First-principles data

Sb2Se2Te (space group R3m), sheet, 3 layers by HSE03 (remark: doubtful) → ionization energy 4.4 eV
monoclinic PbZnO2 (space group P21/m), (010)-oriented surface, 16.5 Å slab by SCAN (remark: doubtful: the cells may differ in a second way, such as a distortion that only some of them made, so their differences needn't come from the stated change) → ionization energy 5.1 eV